Calculated properties

Q: What does DFT (r2SCAN) give for the (0001) surface of La3TbO6 (space group R-3)?
A: The surface energy per unit area is 1.02 J/m².

Q: What does DFT (r2SCAN) give for Ta5Nb3 (space group P4/mmm)?
A: The magnetization M is 0.00 μ_B/atom.

Q: What does Meep, on r2SCAN give for Sc3ZrN4 (space group Cmmm)?
A: The WGP extinction ratio at 365 nm is 12.9 dB and the transmission of the wire grid at 365 nm is 75 %.

Q: What does DFT (r2SCAN) give for Ho3N2Se (space group P6_3/mmc)?
A: The ρ(300 K) for 8 nm × 8 nm wire from r2SCAN is 29.1 μΩ cm.

Q: What does DFT (r2SCAN) give for a (110) slab of Na2Se2O7 (space group P-1)?
A: The surface energy per unit area is 0.23 J/m².

Task: estimate the DFT (r2SCAN) result for a (10-10) slab of Zr6FeGa2 (space group P-62m).
Answer: surface energy per unit area 1.73 J/m²

Task: estimate the r2SCAN+rVV10 result for Ag2MgSiS4 (space group Pc).
Answer: static dielectric constant 7.5

Q: What does isotropic Eliashberg theory in r2SCAN give for Nd2Zn2Ga3 (space group Cmcm) (spin-orbit: if heavy)?
A: The superconducting Tc within the isotropic approximation to Eliashberg theory is 1.6 K.